First-principles data

## zinc-blende GaAs in F-43m, interstitial W, charge +1, spin 1/2, about C3v symmetry, nucleus: Ga with 4 As at 2.44 to 2.48 Å, 4.68 Å from the atom with the most spin, mean of 6 alike
HSE results
remark: the isotropic part lacks core polarization
Fermi contact term for ⁶⁹Ga: -13.1 MHz
⁶⁹Ga anisotropic hyperfine parameter b (A∥ = a + 2b): -0.59 MHz

## Si(100)-(2×1):H,OH (one of each per dimer, OH at the same end of every dimer in a row), band of the N-C stretch of CH2 bonded to C and N (mixed with the N-C stretch of CH3 bonded to N; the higher in wavenumber of 2 such; 2 modes per cell) at the reacting site after the step O-H* + Hf(NEtMe)4 → O-Hf(NEtMe)3* + HNEtMe, slab model with a cell area of 1.2 nm²
GGA-PBEsol results
remark: the product may have lower forms
intensity-weighted band center in the harmonic approximation: 1163 cm⁻¹

## As2Se3 with an amorphous structure, reaction As-Se + NH3 → As-NH2 + H-Se of one molecule with one As-Se bond, attack at the As of one AsSe3 unit, 2.42 Å bond taken as typical, leaving Se shared by 2 As with a bridging angle of 100°
r2SCAN+rVV10 results
remark: not checked against measurements; a learned potential made the glass
insertion energy of the intact molecule from the gas phase to a site beside the bond in the empty glass: 0.27 eV

## MgO in Fm-3m, B on Mg's site next to a vacancy of O, charge 0, spin 1/2, about Cs symmetry, nucleus: O with 6 Mg at 2.09 to 2.18 Å, 4.55 Å from the atom with the most spin, mean of 2 alike
PBEsol on HSE06 geometries results
¹⁷O Fermi contact term: -16.2 MHz
electron–nuclear dipolar coupling constant T for ¹⁷O (A∥ = A_iso + 2T): -1.33 MHz
e²qQ/h for ¹⁷O: -0.53 MHz
Voronoi atomic spin population ρ: 0.011 electrons

## bond scission step MoNBr2* → MoBr2* + N* on the Mo/N-terminated (001) facet of β-Mo2N
rev-vdW-DF2 results
remark: this method puts whole depositions too far uphill
reaction energy with each species adsorbed separately: -0.10 eV

## K-doped m-HfO2 (P21/c), 6.25 cat% K, with 4.69% compensating O vacancies, cell and ions relaxed to zero stress, single Hf30K2O61 SQS cell
HSE results
remark: not checked against measurements
shortest pseudocubic lattice parameter: 5.128 Å
intermediate-length cell edge in the pseudocubic setting: 5.201 Å
length of the longest pseudocubic cell edge: 5.324 Å

## a-In-Zn-O (cation ratio In:Zn = 1:2), In atom (bonded to 6 O; to 5 O without the defect; 2.52 Å from the defect) at interstitial H (charge -1; as a hydroxyl; nearest metals Zn at 2.2 Å, In at 2.5 Å, Zn at 2.5 Å, Zn at 2.6 Å and Zn at 2.7 Å)
HSE06 on r2SCAN geometries results
remark: such values missed their lab check, which had only other elements; a learned potential made the glass; it may ionize in a larger cell; metals trap two of the electrons, and in HSE06 such forms are almost never as stable as charge +1; includes a lasting rearrangement of the glass
QCC C_Q for In-115: -160 MHz

## ZrC in Fm-3m, Au migration by the vacancy mechanism, on C's site, paired with a vacancy of C
PBEsol on r2SCAN geometries results
remark: not checked against measurements
solute–vacancy binding energy (positive = attractive): 0.16 eV

## excess fluorine atom in a-Ta50C25N25, in one cell, at the highest saddle of the easiest endless path, with nearby atoms Ta 2.10, Ta 2.19, Ta 2.24, C 2.36, Ta 2.40, Ta 2.57 Å away, without zero-point energy
RPBE on rescaled r2SCAN geometries results
remark: not checked against measurements; for H in metallic glasses such barriers are mostly above the measured ones; a learned potential made the glass
activation energy of permeability (per atom, from F2 gas): -0.68 eV

## bare monoclinic ZrO2(-111), Hf atom (bonded to 4 I, and to 2 O of the surface) of intact adsorbed HfI4, coverage 0.75 per nm²
r2SCAN+rVV10 results
distance from Hf to its nearest bonded I neighbour: 2.74 Å
max. Hf-I bond distance: 3.01 Å
length of the shortest bond from hafnium to surface oxygen: 1.97 Å
largest Hf(adsorbate)–O(surface) bond distance: 2.10 Å
height along the surface normal, measured from the adsorbate-free slab's topmost heavy atom: 1.4 Å

## the reaction MoH2Cp2* + H* → MoH2(Cp)* + CpH* on Mo(110)
optB88-vdW//rev-vdW-DF2 results
remark: this method puts whole depositions too far uphill; an adsorbate's ring lies on the surface, and has nearly left its metal
reaction energy with each species adsorbed separately: 0.27 eV

## La2Si2O7 with an amorphous structure, reaction Si-O + HF → Si-F + H-O of one molecule with one Si-O bond, minimum from a search over such bonds
r2SCAN+rVV10 results
remark: this method missed its lab check on reaction energies; a learned potential made the glass; the search is unsure in glasses with a metal
overall reaction energy from the free gas molecule and guest-free glass to the product (negative if downhill): -1.39 eV

## reaction AlCl* + H* → Al* + HCl* on Al/Cu-terminated η2-CuAl(001) (axes b < c < a)
RPBE//rev-vdW-DF2 results
E_act vs. separately adsorbed reactants: 1.57 eV

## wurtzite gallium nitride in P6_3mc, no. 186, complex formed by Be on the Ga site and Be on the Ga site, ground-state configuration in each charge state
HSE results
remark: not checked against measurements
lowest eigenvalue of the elastic dipole tensor in charge state -1, with the Fermi level at the VBM (positive for lattice expansion): -16.0 eV
middle principal elastic dipole moment at charge -1, Fermi level at VBM (sign convention: positive expands the crystal): -15.6 eV
elastic dipole tensor, max. principal value (q = -1, EF at VBM, > 0 for expansion): -7.2 eV

## reaction O2* → 2 O* on Ir(211) precovered with 1.6 hfac per nm², 1.82 nm² cell, hfac: hexafluoroacetylacetonate
rev-vdW-DF2 results
transition-state O–O bond length for the bond being broken: 1.52 Å
modulus of the imaginary harmonic frequency of the transition structure on a rigid slab: 304 cm⁻¹
Bader charge on the adsorbate in the transition state (net): -0.75 e
ZPE correction to Ea,fwd: -0.02 eV

## wurtzite ZnO with Na on 4.17% of the cation sites and B on 4.17% of the cation sites, stress-free, one quasi-random Zn44Na2B2O48 cell, uniform polarization reversal through the layered hexagonal structure
r²SCAN results
remark: not checked against measurements
ferroelectric switching barrier: 132.1 meV per formula unit
energy of the switched state relative to the initial state, with the dopant sites unchanged: 0.1 meV per formula unit
Ps = ΔP/2 along the c axis: 86.8 μC cm⁻²

## gas-phase ion-pair formation e⁻ + Co(MeCp)(chd) → Co(MeCp)⁻ + chd⁺ + e⁻, chd: 1,3-cyclohexadiene
ωB97M-V//ωB97X-D3(BJ) results
remark: not checked against measurements; the double hybrid and the other functionals disagree
0 K thermochemical limit for the reaction: 9.62 eV

## germanium-I, complex formed by substitutional In and substitutional S, ground-state configuration in each charge state
r²SCAN results
relaxation volume in charge state -1 with the Fermi level at the valence band maximum: 13.4 Å³
Ω_rel for q = -1 with EF at the conduction-band minimum: 6.0 Å³
min. slope of formation energy vs. (001) biaxial tensile strain across orientational variants of the defect, q = -1, EF = VBM: -98 meV/%
maximum dE_f/dε over defect orientations for biaxial tensile strain in the (001) plane, q = -1, EF at the VBM: -39 meV/%
rate of change of the formation energy with uniaxial-stress tensile strain along [110], q = -1, Fermi energy at the valence band edge, lowest value over orientations: -98 meV/%
strain coefficient of the formation energy (tension positive) for uniaxial loading along [110] with free lateral relaxation, most positive over orientations, charge -1, Fermi level at EV: 2 meV/%

## In-Ga-Zn oxide (amorphous, 2:1:2 metal atomic ratio), O atom (bonded to 2 In, 1 Ga and 1 Zn; 3.84 Å from the defect) at an O vacancy (charge 0; the missing O was bonded to 2 In and 1 Zn; nearest metals In at 1.9 Å, Zn at 2.3 Å, Zn at 2.6 Å, In at 2.7 Å and Zn at 3.2 Å)
HSE06 on r2SCAN geometries results
remark: such values missed their lab check; a learned potential made the glass; it may ionize in a larger cell
¹⁷O quadrupolar coupling constant C_Q: -1.66 MHz

## EtSH adsorbed on fluorinated α-Al2O3(0001), with 5.1 terminal F and 5.1 bridging F per nm², undissociated, 0.73 molecules/nm²
rev-vdW-DF2//r2SCAN+rVV10 results
remark: not checked against measurements
adsorption energy E_ads (negative = exothermic): -0.90 eV

## HfO2 (hafnium oxide) in Pca2_1, no. 29, complex formed by La on the Hf site and Zr on the Hf site, defect charge 0, electron spin 1/2, point symmetry ~C1
PBEsol on HSE06 geometries results
remark: a lower, rearranged state exists; the electron may be partly the host's own
integrated spin density summed over all Hf sites: -0.01 electrons
integrated spin density summed over all La sites: 0.04 electrons
integrated spin density summed over all O sites: 0.98 electrons
integrated spin density summed over all Zr sites: 0.00 electrons

## NbB2 (niobium diboride) in P6/mmm, no. 191, Li diffusion by exchange with a vacancy, substitutional on the Nb site, paired with V_Nb
optB86b-vdW on r2SCAN geometries results
remark: the same calculation in r2SCAN missed its lab check
Ea for diffusion at constant cv: 5.82 eV

## reaction Zr(CH3O)* + H* → Zr* + CH3OH* on Si-terminated ZrSi2(021) (axes c < a < b)
harmonic transition-state theory on rev-vdW-DF2 results
remark: this method missed its lab check on barriers; the path's real top is probably higher; only an estimate, as no saddle converged
log10 of the site-normalized forward rate constant in s⁻¹ at unit coverages, 200 °C: -12.0
log10 of the site-normalized forward rate constant in s⁻¹ at unit coverages, 300 °C: -7.5
log10 of the site-normalized forward rate constant in s⁻¹ at unit coverages, 400 °C: -4.3
log10 of the reverse rate coefficient in s⁻¹ per surface site at 300 °C, for unit coverages of the reacting species: 11.0

## c-boron nitride, complex formed by C on the B site and Si on the B site, charge +1, spin 1/2, about Cs symmetry, nucleus: N with 2 B at 1.49 Å and 1 Si at 1.63 Å, 2.07 Å from the atom with the most spin
HSE results
remark: this charge is never the stable one
¹⁴N A-tensor eigenvalue of smallest magnitude: 60.1 MHz
¹⁴N A-tensor eigenvalue of intermediate magnitude: 60.2 MHz
largest-magnitude principal value of the ¹⁴N hyperfine tensor: 83.3 MHz
core contribution to A_iso(¹⁴N): -6.50 MHz

## elementary step CHCHCHC* + * → CCHCHC* + H* on Pt(111)
harmonic transition-state theory on RPBE//rev-vdW-DF2 results
log10 of the forward rate coefficient in s⁻¹ at 200 °C: 5.8
log10 of the forward rate coefficient in s⁻¹ at 300 °C: 7.1
log10 of the forward rate coefficient in s⁻¹ at 400 °C: 7.9
log10 of the reverse rate coefficient in s⁻¹ per surface site at 300 °C, for unit coverages of the reacting species: 7.0

## gas-phase electron-impact dissociative ionization BCl2(NiPr2) + e⁻ → Cl⁺ + BCl(NiPr2) + 2e⁻
r2SCAN-D4//ωB97X-D3(BJ) results
remark: not checked against measurements
0 K thermochemical limit for the reaction: 17.91 eV

## zinc-blende gallium phosphide in F-43m, no. 216, interstitial C atom, q = +1, S = 1/2, n_def = 1 × 10²⁰ cm⁻³, no scattering by free electrons or holes
HSE06 (partly with r2SCAN force constants) + T-matrix and Boltzmann transport results
remark: the same calculation in r2SCAN missed its lab check on dopants that give free carriers; the defect's scattering is probably a little low; leaves out scattering by the defect's spin or reorientation; from a small supercell, whose images affect the defect strongly
lattice thermal conductivity at 300 K with defect scattering from force-constant changes only (defect mass neglected): 38.3 W/(m·K)

## Si0.5Ge0.5(100), with OH on each dimer's Si and H on its Ge, on alternate sides of the row, band of the Si-O stretch of O bonded to Mo and Si (mixed with the Mo-O stretch of O bonded to Mo and Si; bend of GeH bonded to three Si; one mode per cell) at the reacting site after the step O-H* + MoO2Cl2 → O-MoO2Cl* + HCl, 1.2 nm² cell
GGA-PBEsol results
remark: one random arrangement of the alloy; the product may have lower forms
average length of the bonds undergoing the stretching vibration: 1.706 Å

## In-Ga-Zn oxide (amorphous, 1:3:6 metal atomic ratio), Zn atom (bonded to 4 O; 3.89 Å from the defect) at interstitial H (charge -1; as H on metal; nearest metals Zn at 1.7 Å, Zn at 1.8 Å, Zn at 1.9 Å, Zn at 2.4 Å and Ga at 3.1 Å)
LAK on r2SCAN geometries results
remark: such values missed their lab check; a learned potential made the glass; usually not the lowest form at this charge; includes a lasting rearrangement of the glass
⁶⁷Zn C_Q: -16.2 MHz

## GeTe (germanium telluride) in R3m, no. 160, polar rhombohedral structure, in compression along [10-10], other stresses relaxed
r²SCAN results
remark: past the first instability in r2SCAN
interatomic distance of the most elongated Ge-Te neighbor pair at 10% strain in compression: 3.530 Å
interatomic distance of the most elongated Ge-Te neighbor pair at 12% strain in compression: 3.702 Å
interatomic distance of the most elongated Ge-Te neighbor pair at 14% strain in compression: 3.831 Å
interatomic distance of the most elongated Ge-Te neighbor pair at 16% strain in compression: 3.944 Å
interatomic distance of the most elongated Ge-Te neighbor pair at 18% strain in compression: 4.020 Å
interatomic distance of the most elongated Ge-Te neighbor pair at 19% strain in compression: 3.946 Å

## Al(N(CH3)2)3 adsorbed on Al-terminated RuAl(100) precovered with 3.1 N(CH3)2 per nm², periodic surface cell of 1.61 square nanometres
rev-vdW-DF2 results
remark: the layer rearranges into a higher form than its reference, and a lower one may exist; the search may have missed a lower arrangement of the layer
net charge of the adsorbed species by Bader analysis: -0.51 e
change in surface work function after adsorption: -0.07 eV
highest harmonic vibrational frequency of the adsorbate: 3035 cm⁻¹

## AlN(0001) with a 3:4 ratio of adsorbed F to top-layer Al, surface Al atom (bonded to 3 N; 1.8 Å below the adsorbate-free surface's top heavy atom; one of 2 alike) beside intact adsorbed aniline, θ = 1.00 nm⁻²
HSE06 ΔSCF on r2SCAN+rVV10 geometries results
remark: its lab check passed, but had no case like this; the slab has an unscreened polarization field; the slab's own field lowers the top's lines by roughly 0.55 eV against the substrate's; a bond of the surface opens
aluminum 2p3/2 core-electron binding energy shift (ΔCEBE) from the same level in the substrate: 0.60 eV